## AuBiSe₂ (R3̄m, #166)
HSE06 results
calculated bandgap: 0.0 eV

## F₃OV (P4₂nm, #102)
HSE06+D3 results
calculated bandgap: 5.6 eV

## AcBi₂NiO₉Re (P2₁, #4)
r2SCAN+U results
calculated bandgap: 1.4 eV

## AgSO4 (Ibam)
HSE06 results
calculated bandgap: 2.0 eV

## AuMg (Fd3̄m, #227)
PBE results
calculated bandgap: 0.0 eV

## B₂C (P4/mmm, #123)
HSE06 results
calculated bandgap: 2.3 eV

## BrIZr (R3m, #160)
HSE06 results
calculated bandgap: 1.0 eV

## Co3Be2Si (Fd-3m)
r2SCAN results
calculated bandgap: 0.0 eV

## Li₁₄O₁₃Si₃ (P1̄, #2)
HSE06 results
calculated bandgap: 6.7 eV

## Fe₃Ge₂Mn₂Zn (R3m, #160)
PBE results
calculated bandgap: 0.0 eV

## CaN₂SrZn (I4mm, #107)
r2SCANh results
calculated bandgap: 1.8 eV

## Bi4TeSe2 (R-3m)
HSE06 results
calculated bandgap: 0.0 eV